Simulation summary

With r²SCAN+rVV10, we obtain for bis(tert-butylimido)bis(dimethylamido)molybdenum adsorbed on a full inhibitor layer of bis(dimethylamino)dimethylsilane (bound by SiMe2(NMe2)2 + H* → SiC4H12N* + C2H7N; 2.1 per nm²) on amorphous SiO2 surface with an OH density of 4.1 nm⁻² (1.45 nm² cell) (remark: not checked against measurements; one patch of a glass that a learned potential made; the slab has a lower form) an adsorption energy for molecular (undissociated) adsorption, negative if favourable of -0.79 eV.
With rev-vdW-DF2//r²SCAN+rVV10, we obtain for tricarbonyl(trimethylenemethane)ruthenium adsorbed on a full inhibitor layer of butanal (bound by butanal → C4H7O* + ½ H2; 4.0 per nm²), less one molecule per cell, on bare W(110) slab (1.48 nm² cell) (remark: not checked against measurements; it binds more strongly between the inhibitors) an adsorption energy for molecular (undissociated) adsorption, negative if favourable of -0.73 eV.
With ωB97M-V//r²SCAN+rVV10, we obtain for SiHCl3 adsorbed on non-crystalline Si3N4 with 4.3 surface NH2 and 4.3 surface NH per square nanometer (1.16 nm² cell) (remark: not checked against measurements; includes a surface proton's move; one patch of a glass that a learned potential made; the slab has a lower form) an adsorption energy for molecular (undissociated) adsorption, negative if favourable of -0.95 eV.